{"formula": "amorphous W61Si17Zr13Ti9", "xc": "r²SCAN", "remark": "a learned potential made the glass; not converged", "absolute thermoelectric power at 300 K [μV K⁻¹]": -2.0}
{"formula": "amorphous Ta0.78Ni0.22", "xc": "r²SCAN", "remark": "a learned potential made the glass; some cells are partly ordered; not converged", "absolute thermoelectric power at 300 K [μV K⁻¹]": 0.5}
{"formula": "amorphous Zr0.58N0.34Pd0.08", "xc": "r²SCAN", "remark": "a learned potential made the glass; some cells are partly ordered; not converged", "absolute thermoelectric power at 300 K [μV K⁻¹]": -2.0}
{"formula": "amorphous niobium-nickel-titanium-zirconium (25 at.% Nb, 25 at.% Ni, 25 at.% Ti and 25 at.% Zr)", "xc": "r²SCAN", "remark": "a learned potential made the glass; not converged", "absolute thermoelectric power at 300 K [μV K⁻¹]": 1.9}
{"formula": "amorphous molybdenum-boron (60 at.% Mo and 40 at.% B)", "xc": "r²SCAN", "remark": "a learned potential made the glass; not converged", "absolute thermoelectric power at 300 K [μV K⁻¹]": -2.8}
{"formula": "amorphous Zr0.62Ni0.21Cu0.17", "xc": "r²SCAN", "remark": "a learned potential made the glass; not converged", "absolute thermoelectric power at 300 K [μV K⁻¹]": 1.7}
{"formula": "amorphous Ti0.55Ta0.3Cu0.15", "xc": "r²SCAN", "remark": "a learned potential made the glass; some cells are partly ordered; not converged", "absolute thermoelectric power at 300 K [μV K⁻¹]": 2.9}
{"formula": "amorphous Zr0.62W0.38", "xc": "r²SCAN", "remark": "a learned potential made the glass; not converged", "absolute thermoelectric power at 300 K [μV K⁻¹]": 4.5}
{"formula": "amorphous titanium-calcium (60 at.% Ti and 40 at.% Ca)", "xc": "r²SCAN", "remark": "a learned potential made the glass; the alloy has partly unmixed; not converged", "absolute thermoelectric power at 300 K [μV K⁻¹]": 1.2}
{"formula": "amorphous Ni0.44Au0.31P0.25", "xc": "r²SCAN", "remark": "a learned potential made the glass; the alloy has partly unmixed; not converged", "absolute thermoelectric power at 300 K [μV K⁻¹]": 0.2}
{"formula": "amorphous tungsten-boron-nitrogen (60 at.% W, 20 at.% B and 20 at.% N)", "xc": "r²SCAN", "remark": "a learned potential made the glass; not converged", "absolute thermoelectric power at 300 K [μV K⁻¹]": -5.7}
{"formula": "amorphous Zr0.3Cu0.2Ni0.2Nb0.15Ti0.15", "xc": "r²SCAN", "remark": "a learned potential made the glass; not converged", "absolute thermoelectric power at 300 K [μV K⁻¹]": 2.5}
{"formula": "amorphous Ta0.79Cu0.15Ti0.06", "xc": "r²SCAN", "remark": "a learned potential made the glass; some cells are partly ordered; not converged", "absolute thermoelectric power at 300 K [μV K⁻¹]": 3.1}
{"formula": "amorphous W0.67Ni0.33", "xc": "r²SCAN", "remark": "a learned potential made the glass; some cells are partly ordered; not converged", "absolute thermoelectric power at 300 K [μV K⁻¹]": 0.1}
{"formula": "amorphous Zr73Al27", "xc": "r²SCAN", "remark": "a learned potential made the glass; not converged", "absolute thermoelectric power at 300 K [μV K⁻¹]": 0.9}
{"formula": "amorphous W75Hf11Ni8Si6", "xc": "r²SCAN", "remark": "a learned potential made the glass; some cells are partly ordered; not converged", "absolute thermoelectric power at 300 K [μV K⁻¹]": 0.9}